First-principles data

r²SCAN, quasi-harmonic to first order run on Ga2BeO4 (space group I-42d) finished: αV/3 at 300 K (r2SCAN) = 2.6 ppm/°C, r²SCAN mean coefficient of linear thermal expansion (CLTE) between 300 and 1000 K = 4.6 ppm/°C, average Grüneisen parameter at 300 K (r2SCAN) = 0.42, thermal pressure coefficient αK_T at 300 K calculated with r²SCAN = 1.15 MPa/K
r²SCAN, quasi-harmonic to first order run on Sc2GeO5 (space group C2/c) finished: αV/3 at 300 K (r2SCAN) = 4.1 ppm/°C, r²SCAN mean coefficient of linear thermal expansion (CLTE) between 300 and 1000 K = 5.5 ppm/°C, average Grüneisen parameter at 300 K (r2SCAN) = 0.77, thermal pressure coefficient αK_T at 300 K calculated with r²SCAN = 1.84 MPa/K
r²SCAN, quasi-harmonic to first order run on TiPt2O6 (space group P42/mnm) finished: αV/3 at 300 K (r2SCAN) = 3.3 ppm/°C, r²SCAN mean coefficient of linear thermal expansion (CLTE) between 300 and 1000 K = 4.7 ppm/°C, average Grüneisen parameter at 300 K (r2SCAN) = 0.90, thermal pressure coefficient αK_T at 300 K calculated with r²SCAN = 2.46 MPa/K
r²SCAN, quasi-harmonic to first order run on Ga2ZnLi4 (space group R-3m) finished: αV/3 at 300 K (r2SCAN) = 30.7 ppm/°C, average Grüneisen parameter at 300 K (r2SCAN) = 1.49, thermal pressure coefficient αK_T at 300 K calculated with r²SCAN = 3.69 MPa/K
r²SCAN, quasi-harmonic to first order run on Ga2CaN2 (space group R-3m) finished: αV/3 at 300 K (r2SCAN) = 8.3 ppm/°C, r²SCAN mean coefficient of linear thermal expansion (CLTE) between 300 and 1000 K = 9.7 ppm/°C, average Grüneisen parameter at 300 K (r2SCAN) = 1.30, thermal pressure coefficient αK_T at 300 K calculated with r²SCAN = 3.25 MPa/K
r²SCAN+rVV10, quasi-harmonic to first order run on cubic cadmium(II) telluride finished: αV/3 at 300 K (r2SCAN) = 4.4 ppm/°C, r²SCAN mean coefficient of linear thermal expansion (CLTE) between 300 and 1000 K = 4.6 ppm/°C, average Grüneisen parameter at 300 K (r2SCAN) = 0.47, thermal pressure coefficient αK_T at 300 K calculated with r²SCAN = 0.55 MPa/K; vs experiment: linear thermal expansion coefficient 4.9 10⁻⁶/K (300 K), Grüneisen parameter 0.52 (high-temperature value, thermal expansion)
r²SCAN, quasi-harmonic to first order run on GaSrO3 (space group Pm-3m) finished: αV/3 at 300 K (r2SCAN) = 12.4 ppm/°C, r²SCAN mean coefficient of linear thermal expansion (CLTE) between 300 and 1000 K = 13.9 ppm/°C, average Grüneisen parameter at 300 K (r2SCAN) = 1.82, thermal pressure coefficient αK_T at 300 K calculated with r²SCAN = 5.48 MPa/K
r²SCAN, quasi-harmonic to first order run on YB4 (space group P4/mbm) finished: αV/3 at 300 K (r2SCAN) = 5.5 ppm/°C, r²SCAN mean coefficient of linear thermal expansion (CLTE) between 300 and 1000 K = 7.6 ppm/°C, average Grüneisen parameter at 300 K (r2SCAN) = 1.25, thermal pressure coefficient αK_T at 300 K calculated with r²SCAN = 2.93 MPa/K; vs experiment: linear thermal expansion coefficient 7.68 10⁻⁶/K (ceramic, 293 to 1273 K, quasi-isotropic mean, pressed and sintered)
r²SCAN, quasi-harmonic to first order run on AlB2-type ScB2 (space group P6/mmm) finished: αV/3 at 300 K (r2SCAN) = 6.0 ppm/°C, r²SCAN mean coefficient of linear thermal expansion (CLTE) between 300 and 1000 K = 8.1 ppm/°C, average Grüneisen parameter at 300 K (r2SCAN) = 1.27, thermal pressure coefficient αK_T at 300 K calculated with r²SCAN = 3.42 MPa/K; vs experiment: linear thermal expansion coefficient 7.1 10⁻⁶/K (293 to 873 K, average over directions)
r²SCAN, quasi-harmonic to first order run on V3Cr3Al2 (space group Ia-3d) finished: αV/3 at 300 K (r2SCAN) = 10.7 ppm/°C, r²SCAN mean coefficient of linear thermal expansion (CLTE) between 300 and 1000 K = 11.6 ppm/°C, average Grüneisen parameter at 300 K (r2SCAN) = 1.15, thermal pressure coefficient αK_T at 300 K calculated with r²SCAN = 3.17 MPa/K
r²SCAN, quasi-harmonic to first order run on MgCo2O4 (magnesium cobaltite) (space group R3m) finished: αV/3 at 300 K (r2SCAN) = 6.6 ppm/°C, r²SCAN mean coefficient of linear thermal expansion (CLTE) between 300 and 1000 K = 8.7 ppm/°C, average Grüneisen parameter at 300 K (r2SCAN) = 1.21, thermal pressure coefficient αK_T at 300 K calculated with r²SCAN = 3.79 MPa/K
r²SCAN, quasi-harmonic to first order run on Nb3ScO6 (space group P6322) finished: αV/3 at 300 K (r2SCAN) = 5.9 ppm/°C, r²SCAN mean coefficient of linear thermal expansion (CLTE) between 300 and 1000 K = 7.2 ppm/°C, average Grüneisen parameter at 300 K (r2SCAN) = 1.13, thermal pressure coefficient αK_T at 300 K calculated with r²SCAN = 2.89 MPa/K
r²SCAN, quasi-harmonic to first order run on fluorite-type cobalt disilicide finished: αV/3 at 300 K (r2SCAN) = 8.2 ppm/°C, r²SCAN mean coefficient of linear thermal expansion (CLTE) between 300 and 1000 K = 9.4 ppm/°C, average Grüneisen parameter at 300 K (r2SCAN) = 1.68, thermal pressure coefficient αK_T at 300 K calculated with r²SCAN = 4.73 MPa/K; vs experiment: linear thermal expansion coefficient 10.14 10⁻⁶/K
r²SCAN, quasi-harmonic to first order run on ZnAg4 (space group P213) finished: αV/3 at 300 K (r2SCAN) = 21.1 ppm/°C, average Grüneisen parameter at 300 K (r2SCAN) = 2.60, thermal pressure coefficient αK_T at 300 K calculated with r²SCAN = 6.27 MPa/K
r²SCAN, quasi-harmonic to first order run on hexagonal vanadium diboride finished: αV/3 at 300 K (r2SCAN) = 6.0 ppm/°C, r²SCAN mean coefficient of linear thermal expansion (CLTE) between 300 and 1000 K = 8.1 ppm/°C, average Grüneisen parameter at 300 K (r2SCAN) = 1.55, thermal pressure coefficient αK_T at 300 K calculated with r²SCAN = 5.04 MPa/K; vs experiment: linear thermal expansion coefficient 7.6 10⁻⁶/K (300 to 1300 K)
r²SCAN, quasi-harmonic to first order run on Ta6Al2O11 (space group P-3m1) finished: αV/3 at 300 K (r2SCAN) = 3.9 ppm/°C, r²SCAN mean coefficient of linear thermal expansion (CLTE) between 300 and 1000 K = 5.1 ppm/°C, average Grüneisen parameter at 300 K (r2SCAN) = 0.97, thermal pressure coefficient αK_T at 300 K calculated with r²SCAN = 2.55 MPa/K
r²SCAN, quasi-harmonic to first order run on monoclinic indium orthotantalate finished: αV/3 at 300 K (r2SCAN) = 4.0 ppm/°C, r²SCAN mean coefficient of linear thermal expansion (CLTE) between 300 and 1000 K = 5.2 ppm/°C, average Grüneisen parameter at 300 K (r2SCAN) = 0.87, thermal pressure coefficient αK_T at 300 K calculated with r²SCAN = 2.24 MPa/K
r²SCAN, quasi-harmonic to first order run on scheelite-type YAsO4 (space group I41/a) finished: αV/3 at 300 K (r2SCAN) = 6.8 ppm/°C, r²SCAN mean coefficient of linear thermal expansion (CLTE) between 300 and 1000 K = 8.1 ppm/°C, average Grüneisen parameter at 300 K (r2SCAN) = 1.23, thermal pressure coefficient αK_T at 300 K calculated with r²SCAN = 3.14 MPa/K
r²SCAN, quasi-harmonic to first order run on In9Ag2Eu3 (space group Immm) finished: αV/3 at 300 K (r2SCAN) = 21.3 ppm/°C, average Grüneisen parameter at 300 K (r2SCAN) = 1.95, thermal pressure coefficient αK_T at 300 K calculated with r²SCAN = 3.13 MPa/K
r²SCAN, quasi-harmonic to first order run on BeBO3 (space group P21/c) finished: αV/3 at 300 K (r2SCAN) = 1.3 ppm/°C, r²SCAN mean coefficient of linear thermal expansion (CLTE) between 300 and 1000 K = 3.9 ppm/°C, average Grüneisen parameter at 300 K (r2SCAN) = 0.11, thermal pressure coefficient αK_T at 300 K calculated with r²SCAN = 0.23 MPa/K
r²SCAN, quasi-harmonic to first order run on Be2ZnTe3 (space group Cmc21) finished: αV/3 at 300 K (r2SCAN) = 9.0 ppm/°C, r²SCAN mean coefficient of linear thermal expansion (CLTE) between 300 and 1000 K = 10.2 ppm/°C, average Grüneisen parameter at 300 K (r2SCAN) = 0.99, thermal pressure coefficient αK_T at 300 K calculated with r²SCAN = 1.46 MPa/K
r²SCAN, quasi-harmonic to first order run on GaCrV2 (space group F-43m) finished: αV/3 at 300 K (r2SCAN) = 10.8 ppm/°C, r²SCAN mean coefficient of linear thermal expansion (CLTE) between 300 and 1000 K = 10.8 ppm/°C, average Grüneisen parameter at 300 K (r2SCAN) = 1.30, thermal pressure coefficient αK_T at 300 K calculated with r²SCAN = 3.61 MPa/K
r²SCAN, quasi-harmonic to first order run on Zn2Ge3O8 (space group P4332) finished: αV/3 at 300 K (r2SCAN) = 5.3 ppm/°C, r²SCAN mean coefficient of linear thermal expansion (CLTE) between 300 and 1000 K = 6.9 ppm/°C, average Grüneisen parameter at 300 K (r2SCAN) = 0.91, thermal pressure coefficient αK_T at 300 K calculated with r²SCAN = 2.52 MPa/K
r²SCAN, quasi-harmonic to first order run on TiVCrAl (space group F-43m) finished: αV/3 at 300 K (r2SCAN) = 8.8 ppm/°C, r²SCAN mean coefficient of linear thermal expansion (CLTE) between 300 and 1000 K = 9.5 ppm/°C, average Grüneisen parameter at 300 K (r2SCAN) = 1.28, thermal pressure coefficient αK_T at 300 K calculated with r²SCAN = 3.13 MPa/K
r²SCAN, quasi-harmonic to first order run on Fe2Li2KRb3F12 (space group R3m) finished: αV/3 at 300 K (r2SCAN) = 35.4 ppm/°C, average Grüneisen parameter at 300 K (r2SCAN) = 1.78, thermal pressure coefficient αK_T at 300 K calculated with r²SCAN = 4.59 MPa/K